tetragonal RuNb<sub>5</sub> (P4/mmm, #123), neutral Ru-site vacancy, 24-atom cell; DFT (r2SCAN); mean radial shift ⟨Δr⟩ of the defect's first neighbours (negative if inward) -0.038 Å; maximum atomic displacement in the host lattice 0.040 Å